Simulation summary

According to DFT (r2SCAN), rhombohedral GdAu3Al7 (space group R-3c) has an energy of formation of -0.55 eV per atom. At the r²SCAN+rVV10 level, orthorhombic CsNaPdSb2 (space group Cmcm) shows an energy of formation of -0.56 eV per atom. According to DFT (r2SCAN), tetragonal Sr2MgGa4Sn3 (space group P-4m2) has an energy of formation of -0.34 eV per atom. At the DFT (r2SCAN) level, tetragonal MgPdCu2 (space group P4/mmm) shows an energy of formation of -0.29 eV per atom. At the DFT (r2SCAN) level, tetragonal La2Pd3SnGe4 (space group P-4m2) shows an energy of formation of -0.77 eV per atom. According to r²SCAN+rVV10, tetragonal Ba2ZrSe4 (space group I4/mmm) has an energy of formation of -2.05 eV per atom. At the r²SCAN+rVV10 level, triclinic C20H12Br2N2 (space group P-1) shows an energy of formation of 0.06 eV per atom. According to DFT (r2SCAN), tetragonal LaAu2GaSn (space group P4/nmm) has an energy of formation of -0.72 eV per atom.